{"compound": "BeZnO2", "space_group": "I-42d", "system": "(110) surface, 6.0 Å film", "method": "PET-MAD-S 1.6 (machine-learned potential)", "E_surf [J m⁻²]": 1.3}
{"compound": "VSiC2", "space_group": "R3m, No. 160", "system": "(11-20) facet, film thickness 4.6 Å", "method": "PBEsol", "E_surf [J m⁻²]": 2.3}
{"compound": "TiNiGe2", "space_group": "Pmn21, No. 31", "system": "(100) facet, film thickness 7.7 Å", "method": "LDA", "remark": "doubtful: it includes the strain energy of another functional's geometry", "E_surf [J m⁻²]": 1.5}
{"compound": "beta-cristobalite SiO2", "space_group": "I-42d, No. 122", "system": "(110) facet, film thickness 10.6 Å", "method": "r2SCAN", "E_surf [J m⁻²]": 2.2, "observed": "SiO2 (phase not stated): mean surface energy 0.307 J/m² (silica)"}
{"compound": "FeB-type TiSi", "space_group": "Pnma", "system": "(001) surface, 5.0 Å film", "method": "PET-MAD-S 1.6 (machine-learned potential)", "E_surf [J m⁻²]": 2.5}
{"compound": "C40 VSi2", "space_group": "P6422, No. 181", "system": "(0001) facet, film thickness 8.5 Å", "method": "r2SCAN", "remark": "doubtful: it includes the strain energy of another functional's geometry", "E_surf [J m⁻²]": 2.1}
{"compound": "FeCoPt", "space_group": "P3m1, No. 156", "system": "(11-20) facet, film thickness 5.3 Å", "method": "PBEsol", "E_surf [J m⁻²]": 2.3}
{"compound": "CuInO2", "space_group": "P3m1, No. 156", "system": "(11-20) facet, film thickness 3.4 Å", "method": "PET-OMat-S (machine-learned potential)", "E_surf [J m⁻²]": 0.4}